Simulation summary

According to DFT (LDA), CeSnO4 (#123) (m/n superlattice, m = 1, n = 1) has a ΔEf of -2.75 eV per atom. According to DFT (LDA), Cd6S3SeTe2 (#12) (remark: doubtful: it includes the strain energy of another functional's geometry) has a ΔEf of -0.45 eV per atom.